Computed values

Crystal & Case & Functional & Remark & ¹⁷O quadrupolar coupling constant C_Q [MHz] \\
\hline
amorphous InGaZnO4 & O atom (bonded to 1 In, 1 Ga and 1 Zn; 3.46 Å from the defect) at interstitial H (charge +1; as a hydroxyl; nearest metals Ga at 2.4 Å, Ga at 2.5 Å, In at 2.5 Å, In at 2.6 Å and Zn at 3.3 Å) & LAK on r2SCAN geometries & such values missed their lab check; a learned potential made the glass & 5.56 \\